Calculated properties

Formula, Space group, Theory, Bulk elastic modulus [GPa]
tetragonal GaNi6Te2, I4mm, r2SCAN meta-GGA, 124
monoclinic PdSe2O5, C2/c, r2SCAN+rVV10, 29
monoclinic CdMg2Se3, Cc, r2SCAN meta-GGA, 50
tetragonal Cd8Ni4Li, I4/mmm, r2SCAN meta-GGA, 84
cubic MoSi, P213, r2SCAN meta-GGA, 224
orthorhombic Au2LaCa3, Pmc21, r2SCAN meta-GGA, 34
tetragonal calcium squarate, I41/amd, r2SCAN+rVV10, 72
triclinic Ta2Bi4O11, P-1, r2SCAN meta-GGA, 88
Y2Hf2N3, R-3m, r2SCAN meta-GGA, 180
AlHf4N3, P63/mmc, r2SCAN meta-GGA, 205
tetragonal Sn2NiLi2, I41/amd, r2SCAN meta-GGA, 63
cubic perovskite BaNbO3, Pm-3m, r2SCAN meta-GGA, 185
PrRh2Si2, I4/mmm, r2SCAN meta-GGA, 144
tetragonal Ru2PrSi2, I4/mmm, r2SCAN meta-GGA, 136
tetragonal Cd2AsBr, I-42d, r2SCAN+rVV10, 37
Hf5Sn4, P63/mcm, r2SCAN meta-GGA, 119